First-principles data

revPBE predicts that orthorhombic CuInPI (No. 24) (+3% [010]/[001] shear strain) has a computed E_g^dir of 0.347 eV.

MACE-MPA-0 (machine-learned potential) predicts that tetragonal ZrGeSi2S8 (No. 82) (remark: without LO-TO splitting) has a highest phonon wavenumber at q = 0 (without LO–TO splitting) of 392 cm⁻¹.

PET-OMat-S (machine-learned potential) gives tetragonal zirconium tungsten telluride ZrWTe8 (No. 89) a compression modulus of 25 GPa.

rSCAN gives half-Heusler LuAuSn a formation enthalpy of -0.87 eV atom⁻¹.

LDA predicts that monoclinic nickel selenide Ni5Se8 (No. 12) (remark: doubtful: it includes the strain energy of another functional's geometry) has a formation enthalpy of -0.30 eV atom⁻¹.

GGA-PBEsol gives monoclinic indium gallium aluminum sulfide InGa2AlS6 (No. 8) a conduction-band effective mass of 0.16 m_0.

GGA-PBEsol gives rhombohedral ordered Sn0.25Si0.75 (No. 160) ((0001) biaxial strain, ε = +1.5%) a unit-cell edge length a of 4.095 Å, a c of 39.42 Å, a density ρ of 3.532 g/cc, a mean NN distance of 2.438 Å, a minimum distance from Sn to its nearest neighbors of 2.546 Å and a longest Sn–X distance (X = first-shell neighbor) of 2.599 Å.

GW (G₀W₀@PBE) gives trigonal mercury lead selenide HgPbSe2 (No. 156) a computed energy band gap of 0.68 eV.

GGA-PBEsol gives orthorhombic Fe-Pt-Ni compound Fe2PtNi (No. 65) (-3% biaxial (010) strain at constant perpendicular cell length) a total magnetic moment per atom of 1.54 μB per atom.

PBE0 gives orthorhombic GaAlPSb (No. 25) ((010) biaxial strain, ε = +1%) (remark: doubtful: the step to a band edge, which was taken from another method's bands, may not hold here) a computed E_g^dir of 1.674 eV.

CHGNet 0.3.0 (machine-learned potential) predicts that α-B (No. 166) (uniaxial strain ∥ [1-100]: +1.5%, transverse dimensions constant) (remark: without LO-TO splitting) has a highest phonon wavenumber at q = 0 (without LO–TO splitting) of 955 cm⁻¹.

LAK gives tetragonal ordered Sn0.0625Si0.4375Ge0.5 (No. 115) a volume of 23.1 A^3/atom.